With GGA-PBEsol, we obtain for the (110) surface of USb (space group Pm-3m) (10.4 Å film) a net magnetization of 1.46 Bohr magnetons per atom. Calculations on a (100)-oriented surface of Rh2CoSb (space group I4/mmm) (t_film = 5.9 Å) with r²SCAN (remark: doubtful) yield a net magnetization of 0.58 Bohr magnetons per atom.